{"formula": "ordered PbSe0.4Te0.6", "sg": "C2/m, No. 12", "case": "-1% biaxial strain parallel to (001)", "xc": "GFN1-xTB (tight binding)", "average volume per atom [Å3/atom]": 28}
{"formula": "Ce2NiSi3", "sg": "P-6m2", "case": "-1.5% uniaxial strain along [11-20]", "xc": "PBEsol", "average volume per atom [Å3/atom]": 18}